First-principles data

When Ac2ZnGeO6 (space group Fm-3m) is calculated with DFT-r2SCAN, the volumetric elastic modulus is 181 GPa, the G-modulus is 98 GPa and the elastic modulus (E) is 249 GPa.

We ran r2SCAN+rVV10 on monoclinic Pb5O4I2 (space group C2/m) and found that its ρ is 8.24 g cm⁻³, its decomposition energy ΔEd (compound minus competing phases) is 32 meV atom⁻¹ and its cohesive energy of the solid is 3.84 eV/atom.